Computed values

Compound; Space group; Method; Cell volume per atom [Å3/atom]
Sn2GeSiO8; Imm2, #44; DFT (r2SCAN); 10.3